formula; case; functional; remark; result
the reaction CH3CC* + O* → CH2CC* + OH* on Mo(110); -; optB88-vdW//rev-vdW-DF2; not checked against measurements; energy change of the surface reaction, each species adsorbed on its own 1.32 eV
Ru(0001), with a quarter layer of O in hcp hollows (2×2), after adsorbing 4.0 F per nm²; 1.01 nm² cell; r2SCAN+rVV10; -; "initial mean Bader charge of surface Ru later bonded to 1 added F -0.01 e; q_Ru from Bader analysis, averaged over surface Ru with 1 bonded added F, after modification 0.37 e; ⟨d(Ru–Ru)⟩ of the intact back bonds before modification for surface Ru bonded to 1 of the added F atoms 2.650 Å; average backbond length to Ru after the modification for surface Ru bound to 1 of the added F (intact backbonds only) 2.656 Å"
fcc La; DFT-r2SCAN optimised crystal structure; r2SCAN + SOC; "the structure isn't fully relaxed; the lattice has imaginary phonons at 295 K in one or more functionals"; ρ₀ × λ, isotropic constant electron mean free path 8.14 ×10⁻¹⁶ Ω m²
a-InGaZnO4 surface, OH coverage 6.9 nm⁻²; reaction O-H* + In(acac)3 → O-In(acac)2* + Hacac (first ligand exchange), 1.16 nm² supercell; HSE06-D3(BJ)//r2SCAN+rVV10; "r2SCAN+rVV10 missed its lab check on barriers; crowded by its periodic images; one patch of a glass that a learned potential made"; "activation barrier relative to the adsorbed state 0.73 eV; transition-state energy relative to the separated reactants -1.21 eV; Ea,rev (from adsorbed products) 0.04 eV"
an isolated pair of neutral Se and Pb atoms; lowest electronic state found, relative to the separate atoms; scalar-relativistic Hartree-Fock; "not checked against measurements; lacks spin-orbit coupling, which matters here"; "interaction energy at a separation of 1.8 Å 5.923 eV; interaction energy at a separation of 2 Å 0.582 eV; interaction energy at a separation of 2.2 Å -1.483 eV"
gaseous SnCl3(OtBu); name: (tert-butoxo)trichlorotin; ωB97M-V without VV10//ωB97X-D3(BJ); not checked against measurements; mean electronic polarisability at zero frequency 19.6 Å^3
gas-phase dissociative electron attachment e⁻ + HfCl3(NEt2) → HfCl3 + NEt2⁻; -; r2SCAN-D4//ωB97X-D3(BJ); not checked against measurements; 0 K thermochemical limit for the reaction 3.42 eV
Si-N bond breaking by aqueous NH4⁺/HF2⁻ etchant in the Si nitride model cluster SiF3-N(SiH3)2; 3 extra explicit H2O, [preassociated etchant] = 1 M, associative mechanism; LC-ωPBE-D3(BJ)/SMD//B3LYP-D4; this method missed its lab check; "ΔG(TS4) vs. separated reactants (Si–N cleavage, 25 °C) -40.2 kJ mol⁻¹; relative free energy of the product complex (PC) at 25 °C, with the sum of the isolated reactants set to zero -63.3 kJ mol⁻¹"